1. hydroxylated (010) face of beta-Ga₂O₃ bearing 5.8 terminal and 5.8 bridging OH groups per square nanometer, C atom (in C4H10GaO; bonded to 2 H, O and C) of the adsorbed product of the step O-GaEt2* + N2O → O-GaEt(OEt)* + N2 (earlier: GaEt3 binds at O-H and loses Et as C2H6), surface concentration Γ = 0.73 nm⁻²: r2SCAN ΔSCF on r2SCAN+rVV10 geometries (remark: not checked against measurements; the product may have lower forms) C 1s XPS chemical shift vs. C bonded to 3 H and one C in gaseous TEGa 1.01 eV, initial-state part of the C 1s shift (relative to C bonded to 3 H and C in gaseous GaEt3) 2.14 eV, core-hole screening (final-state) term of the C 1s binding energy shift w.r.t. C with 3 H and one C neighbors in gas-phase TEGa -1.13 eV
2. product complex of the gas-phase protolysis Hf(N(CH3)2)4 + (CH3)3CNH2 → Hf((CH3)3CNH)(N(CH3)2)3 + HN(CH3)2, total electron spin 0: ωB97X-D3(BJ) S_rel (298 K, 1 bar, separated reactants as zero) -201.6 J/(mol K), total Hirshfeld charge of the reactant 1 fragment 0.09 e
3. In-Zn-O in the amorphous phase (In:Zn at. ratio 1:1), O atom (bonded to 1 In and 3 Zn; 3.13 Å from the defect) at an O vacancy (charge 0; the missing O was bonded to 4 In; nearest metals In at 1.4 Å, In at 2.0 Å, In at 2.4 Å, In at 2.5 Å and Zn at 3.3 Å): HSE06 on r2SCAN geometries (remark: such values missed their lab check; a learned potential made the glass) oxygen-17 quadrupolar coupling C_Q -1.53 MHz
4. bare Ir(111) following oxygen adsorption, 23.6 × 10¹⁴ cm⁻² O added, 0.76 nm^2 surface supercell: r2SCAN+rVV10 (remark: a rebuilt layer, which a real surface needn't reach; from a provisional projection; r2SCAN+rVV10's magnetism here may be an artefact) mean ICOHP for O-Ir pairs where the added O binds to 2 Ir -5.60 eV, average covalent bond order ICOBI between O and Ir for newly added O bonded to 2 Ir 0.69
5. interstitial O in a-InGaZnO₄ at a reduced density of 4.75 g/cm³, mean across sites: DD-PBE0 + transition-state theory with r2SCAN prefactors (remark: a learned potential made the glass; not checked against measurements; a lower hop is often missed) log10 Γ for the lowest-barrier hop of the extra oxide ion, Γ in s⁻¹, q = -2, 100 °C 2.7, log10 Γ for the lowest-barrier hop of the extra oxide ion, Γ in s⁻¹, q = -2, 250 °C 5.7, log10 Γ for the lowest-barrier hop of the extra oxide ion, Γ in s⁻¹, q = -2, 400 °C 7.3
6. bilayer of GaSe-type Ga2SeTe (Te-Ga-Ga-Se from the bottom) on ZrSe2 midway between AbC AbbA and AbC BccB stacking, bottom-up stacking notation, uppercase anions, strained into a commensurate 1×1 cell: HSE06-D3(BJ) on r2SCAN+rVV10 geometries (remark: not checked against measurements) ΔV (top vacuum − bottom vacuum) -249.7 mV
7. TS1 for F⁻-induced cleavage of the Si-Si bond of the Si cluster model Si(OH)₃-SiH₂F in water, 3 further explicit waters, etchant at 1 mol/L, associative path; at this point: Si-F forms: ωB97M-V/SMD//B3LYP-D4 Si-Si Wiberg bond order (bond to the leaving group) 0.85, IAO charge on the central Si atom 1.52 e, q_IAO(leaving Si) 0.81 e, WBI of the forming Si–F bond 0.23
8. reactant complex of the gas-phase ligand exchange Cu(P(CH3)3)(acac) + SiH2Cl2 → Cu(P(CH3)3)Cl + SiH2ClOC(CH3)(CHC(CH3)(O)), singlet; acac: acetylacetonate: PW6B95-D3(BJ)//ωB97X-D3(BJ) (remark: not checked against measurements) enthalpy relative to the separated reactants at 298 K -42.8 kJ/mol